Computed values

WF6 adsorbed on bare α-Al2O3(0001), coverage 0.73 per nm², intact by RPA+rSE@PBEsol//r2SCAN+rVV10 (remark: not checked against measurements; partly dissociated, with a bond stretched by over 18%; at best metastable, as a reacted form is lower in r2SCAN+rVV10; a bond of the surface opens) -> adsorption energy E_ads (negative = exothermic) -1.89 eV
dissociation of adsorbed CH₃C(C)C(CH₃)CHO into adsorbed CH₃C(C)C(CH₃)CO and H on Ru(101̄5) by rev-vdW-DF2 (remark: this method missed its lab check) -> activation energy (E_a) relative to the adsorbed reactant state 0.57 eV
gaseous SbH2I⁺, doublet, cation of: dihydridoiodoantimony by ωB97X-D3(BJ) -> center-to-ligand Sb-H separation 1.680 Å, antimony–iodine distance 2.568 Å, angle subtended at Sb by two H atoms 106 degrees, smallest angle between Sb–H and Sb–I bonds at the same Sb atom 107 degrees, largest hydrogen–antimony–iodine bond angle 108 degrees
Ta₂Si (I4/mcm), tantalum-site vacancy (V_Ta) by RPBE + dilute-defect thermodynamics (remark: the same calculation in r2SCAN missed its lab check on diffusion in compounds) -> apparent defect formation energy at 300 °C, stoichiometric composition 2.48 eV, Arrhenius formation energy at 300 °C in Si-rich material (0.2 at.% excess Si) 1.68 eV, Arrhenius formation energy at 300 °C in Ta-rich material (0.2 at.% excess Ta) 3.59 eV
β-Si3N4(0001) with 6.0 NH2 and 6.0 NH per nm², band of the scissor of NH2 bonded to Si (3 modes per cell) at the reacting site after the step N-H* + Hf(MeCp)2Me(OMe) → N-Hf(MeCp)2(OMe)* + CH4, 1.5 nm² cell by r2SCAN+rVV10 (remark: such values missed their lab check in r2SCAN+rVV10; the product may have lower forms) -> intensity-weighted mean harmonic frequency 1524 cm⁻¹, vibrational wavenumber in the harmonic approximation with hydrogen exchanged for deuterium 1135 cm⁻¹
amorphous GaZnO_x (Ga/Zn = 1/2), Ga atom (neighbours O at 1.86, 1.93, 1.98 and 1.99 Å; nearest metal Ga at 2.83 Å; 1.75 Å from the defect) with the most spin in its sphere at an O vacancy (charge +1; the missing O was bonded to 1 Ga and 2 Zn; nearest metals Ga at 1.8 Å, Zn at 2.1 Å, Zn at 2.3 Å, Zn at 3.2 Å and Ga at 3.4 Å) by DFT (r2SCAN) (remark: not checked against measurements; a learned potential made the glass; it may ionize in a larger cell; this method's Ga and In couplings were 30 to 70% too small in two measured radicals; the isotropic part lacks core polarization; this form is never the stable one in HSE06) -> ⁶⁹Ga isotropic hyperfine coupling constant 1525 MHz, ⁶⁹Ga principal HFCC (smallest in magnitude) 1488 MHz, ⁶⁹Ga hyperfine coupling A_yy (intermediate-magnitude principal value) 1489 MHz, largest-magnitude ⁶⁹Ga A-tensor principal component 1597 MHz
amorphous multicomponent oxide with In, Ga and Zn cations in a mole ratio of 4:1:1, Ga atom (bonded to 5 O; 3.44 Å from the defect) at an O vacancy holding one H (charge +1; as H on metal; the missing O was bonded to 3 In and 1 Zn; nearest metals In at 2.0 Å, In at 2.2 Å, Zn at 2.3 Å, In at 2.4 Å and Zn at 3.2 Å) by HSE06 on r2SCAN geometries (remark: such values missed their lab check; a learned potential made the glass) -> nuclear quadrupole coupling constant C_Q of ⁷¹Ga 13.5 MHz
4H-SiC (P6₃mc), copper substitutional on silicon (Cu_Si), hexagonal Si site, spin moment 2 μB in charge state +1 and 3 μB in charge state 0 by DFT (r2SCAN) (remark: the spin is unsure; one charge would lose its carrier to a band) -> configuration-coordinate difference ΔQ between the q = +1 and q = 0 equilibrium geometries 0.38 amu^½ Å, maximum displacement of any atom between the q = +1 and q = 0 geometries 0.03 Å
pristine Cu(111), ordered monolayer of the thiol C18H38S (R-SH → RS* + ½ H2, R = octadecyl), 4.55 × 10¹⁴ molecules/cm², 1 per cell by r2SCAN+rVV10 on rev-vdW-DF2 geometries (remark: not checked against measurements; without the metal adatoms that real thiolates bind) -> energy of reaction per attached molecule starting from the unfunctionalised substrate and the gas (negative if downhill) -2.80 eV
parallel-stacked bilayer InSe switched from AbbA BccB to AbbA CaaC by interlayer sliding, out-of-plane pressure of 0.5 GPa, stacking labeled bottom to top, anions in uppercase by DFT-LDA (remark: the same calculation in r2SCAN+rVV10 missed its lab check) -> Frenkel–Kontorova width of a shear-type domain wall 2.86 nm
gas-phase decomposition of the Ir(OH)₃⁻ anion to OH⁻ and neutral Ir(OH)₂ by ωB97M-V//ωB97X-D3(BJ) (remark: not checked against measurements; a ground state's spin is unsure; spin-contaminated) -> dissociation energy at 0 K 2.88 eV
amorphous InGaZnO₄ quenched at 270 K/ps, O atom (bonded to 1 In, 1 Ga and 2 Zn at 1.86 to 2.26 Å), pristine structure from quench run 8 by r2SCAN with semicore states (remark: such values missed their lab check; a learned potential made the glass) -> ¹⁷O NMR quadrupolar coupling parameter C_Q 1.83 MHz
gas-phase dissociative ionization e⁻ + PH(iPr) → P(iPr) + H⁺ + 2 e⁻ by r2SCAN-D4//ωB97X-D3(BJ) (remark: not checked against measurements) -> thermochemical reaction threshold ΔE(0 K) 16.79 eV
hydroxylated m-HfO₂(1̄11) surface (OH coverage: 2.3 nm⁻² terminal, 2.3 nm⁻² bridging), band of the O-H stretch of hydrogen-bonded OH bonded to two Hf (2 modes per cell) at the reacting site before the step O-H* + Hf(OMe)4 → O-Hf(OMe)3* + MeOH, slab model with a cell area of 1.3 nm² by DFT (PBEsol) -> mean length of the bonds involved in the stretch 1.030 Å
monoclinic ZrO2 (P21/c), F on O's site, charge 0, spin 1/2, on the O site with 3 Zr at a mean 2.09 Å, about C1 symmetry, nucleus: O with 4 Zr at 2.14 to 2.29 Å, 2.14 Å from the atom with the most spin by r2SCAN on HSE06 geometries (remark: in a test radical the isotropic part was over 25% off the all-electron value) -> isotropic part of the ¹⁷O hyperfine tensor -3.79 MHz, ¹⁷O anisotropic hfi parameter (A∥ − a)/2 -5.91 MHz
dissociation of adsorbed TiHF into adsorbed TiF and H on the N/Ti-terminated TiN(100) surface by harmonic transition-state theory on RPBE//rev-vdW-DF2 -> log₁₀ of the forward rate constant k_f (s⁻¹) at 200 °C -3.5, log₁₀ of the forward rate constant k_f (s⁻¹) at 300 °C -0.6, log₁₀ of the forward rate constant k_f (s⁻¹) at 400 °C 1.4, log10 of the site-normalized backward rate constant in s⁻¹ at unit coverages, 300 °C 7.8
cleavage of the Si–Si bond in the Si cluster model Si(SiH₃)F₂-SiH₃ by aqueous OH⁻, 3 added explicit waters, c(etchant) = 1 mol/L, along the associative path by PBE0-D3(BJ)/SMD//B3LYP-D4 (remark: this method missed its lab check; the change with temperature is unreliable) -> log10 of the Eyring rate constant per bond (s⁻¹) at 80 °C and 1 M etchant 5.8
reaction Ti(CH3)2Cp2* → Ti(cyclo[CCHCHCHCH])(CH3)2(Cp)* + H* on Al-terminated Al3Ti(110) by RPBE//rev-vdW-DF2 (remark: it probably has a faster way to split) -> apparent activation energy relative to the gas-phase reactant 1.81 eV
AlN(0001), with NH2 on three in four of the top Al atoms and NH3 on the rest, carrying the product of Ru(tmm)(CO)3 → Ru(tmm)(CO)2* + CO, reaction Ru(tmm)(CO)2* + H2 → Ru(tmm)(CO)(H2)* + CO, 1.00 nm² periodic slab model by r2SCAN+rVV10 (remark: not checked against measurements; the polar slab has an unscreened field; the precursor's own reaction is doubtful; the reference surface relaxed to a lower form) -> transition-state energy referenced to the reactants at infinite separation 2.05 eV, reaction energy with the products still adsorbed, referenced to the separated reactants 1.34 eV, reaction energy between isolated reactants and isolated products 1.52 eV, energy of desorption of the volatile product 0.19 eV
surface reaction cyclo[CH(SiI₂)CHCHCHCH]* → cyclo[CH(SiI)CHCHCHCH]* + I* over the Si-terminated (111) plane of CoSi₂ by RPBE//rev-vdW-DF2 (remark: not checked against measurements) -> reaction energy relative to isolated adsorbed species, without coadsorbate interactions -0.51 eV
amorphous multicomponent oxide with In, Ga and Zn cations in a mole ratio of 5:1:3, In atom (bonded to 5 O; 3.29 Å from the defect) at an O vacancy holding one H (charge -1; as H on metal; the missing O was bonded to 2 In, 1 Ga and 1 Zn; nearest metals In at 1.8 Å, In at 1.9 Å, In at 2.7 Å, In at 3.3 Å and Ga at 3.6 Å) by DFT (r2SCAN) (remark: not checked against measurements; a learned potential made the glass; it may ionize in a larger cell; metals trap two of the electrons, and in HSE06 such forms are almost never as stable as charge +1; without the cell's charged background, about 0.2 eV higher per unit of positive charge; with the core hole its sign may differ) -> ΔE_B(In 1s, initial state) with respect to the pristine-film In average 0.30 eV, ΔE_B(In 1s, initial state) with respect to the same site in the defect-free cell -0.11 eV
O in place of one Mo atom 4.1 Å below the Si-terminated Mo3Si(110) surface, O relaxes off the site by rev-vdW-DF2 -> O height above the topmost atoms of the clean surface -4.06 Å, distance of O from the ideal lattice position 1.33 Å, O–Si nearest-neighbour distance 1.77 Å, O–Mo nearest-neighbour distance 2.14 Å, QTAIM charge of O -1.36 e, maximum host-atom displacement 0.26 Å
bare W(110), reaction WCl5 → WCl4* + Cl* at a full inhibitor layer of butanethiol (bound by BuSH → C4H9* + S* + ½ H2; 2.7 per nm²), 1.48 nm² cell by r2SCAN+rVV10 (remark: not checked against measurements; the inhibitors move aside, over an unknown barrier) -> reaction energy with the products still adsorbed, referenced to the separated reactants -2.60 eV
gaseous OsF, name: osmium monofluoride by binary-encounter-Bethe (BEB) theory on Hartree-Fock orbitals with an ωB97M-V threshold (remark: not checked against measurements; its ionization threshold is unsure; Hartree-Fock's electronic state may differ from DFT's) -> electron-impact total ionization cross section (TICS) at 70 eV 6.28 Å², electron-impact total ionization cross section (TICS) at 100 eV 6.23 Å², electron-impact total ionization cross section (TICS) at 200 eV 5.20 Å², electron-impact total ionization cross section (TICS) at 500 eV 3.22 Å², electron-impact total ionization cross section (TICS) at 1000 eV 2.00 Å²
Hf-O bond breaking by OH⁻(aq) in HfO₂ modeled as a Hf(OH)₃-OHf(OH)₃ cluster, 1 further explicit water, etchant at 1 mol/L, hydrolysis by ωB97M-V/SMD//B3LYP-D4 (remark: this method missed its lab check; includes the metal's uptake of water; the metal may hold too few waters; with so few waters the separated reactants lie too high, so the etchant seems too reactive; forms with a further bridge, which can be much lower, were left out) -> ΔG_RC relative to isolated reactants (T = 25 °C) -108.1 kJ/mol, Gibbs energy of activation Δ‡G from separated reactants (hafnium–oxygen bond cleavage, T = 25 °C) -48.8 kJ/mol, Gibbs energy ΔG of the post-reactive complex relative to the reactants at infinite separation (25 °C) -50.3 kJ/mol
electron-impact cracking of SiH₃SiH gas to Si(SiH₃)⁺ + H + 2e⁻ by ωB97M-V//ωB97X-D3(BJ) (remark: not checked against measurements) -> thermochemical reaction threshold ΔE(0 K) 10.72 eV
non-crystalline SiOₓ of composition x = 1.75 (Si₄₀O₇₀ cell), reaction Si-O + NH3 → Si-NH2 + H-O of one molecule with one Si-O bond, one site chosen for a low-lying TS, d(Si–O) = 1.63 Å, ∠Si–O–Si = 137°, 4 O on the attacked Si, 2 Si on the leaving O by rev-vdW-DF2 on r2SCAN+rVV10 geometries (remark: not checked against measurements; the glass is a bond-switching model) -> energy of the molecular precursor state relative to the gas-phase molecule plus the empty glass -0.63 eV
aqueous [CoF3(OH)(H2O)2]⁻, octahedral, singlet by B3LYP-D4/C-PCM with no outer waters (remark: a species may have a lower form) -> O–H bond length for the most positively charged H 0.974 Å, vibrational zero-point energy 184.6 kJ/mol, CN of Co 6
gaseous FeCp⁻, quintet, anion of: (cyclopentadienyl)iron by ωB97X-D3(BJ) -> Fe partial atomic charge (Hirshfeld) -0.39 e, Hirshfeld (stockholder) charge of coordinated cyclopentadienyl -0.61 e, unpaired spin population on iron from Hirshfeld analysis 3.84, sum of Hirshfeld atomic spin populations over the Cp ligand 0.16
electron-impact cracking of Si(SiH₃)Cl₃ gas to Si(SiH₃)Cl₂⁺ + Cl + 2e⁻ by CCSD(T)//ωB97X-D3(BJ) (remark: not checked against measurements) -> thermochemical reaction threshold ΔE(0 K) 11.85 eV
α-cristobalite SiO₂(101) slab terminated by 2.4 Me3SiO and 2.4 OH groups per nm² of surface, surface C atom (bonded to 3 H, and to C of the adsorbate; 0.3 Å below the adsorbate-free surface's top heavy atom) beside reacted benzaldehyde (turned into C8H9O (with CH3 from the slab, on Si)), adsorbed at a surface density of 0.61 × 10¹⁴ per cm² by r2SCAN ΔSCF on r2SCAN+rVV10 geometries (remark: its lab check passed, but had no case like this; one of several forms of this termination; other products may be lower) -> C 1s binding energy (referenced to the vacuum level of the adsorbate-free surface, calibrated to one measured line) 289.43 eV
gaseous OsOF2, name: difluorooxoosmium by binary-encounter-Bethe (BEB) theory on Hartree-Fock orbitals with an ωB97M-V threshold (remark: not checked against measurements; Hartree-Fock's electronic state may differ from DFT's) -> electron-impact total ionization cross section (TICS) at 100 eV 7.45 Å², electron-impact total ionization cross section (TICS) at 200 eV 6.68 Å², electron-impact total ionization cross section (TICS) at 500 eV 4.34 Å², electron-impact total ionization cross section (TICS) at 1000 eV 2.75 Å²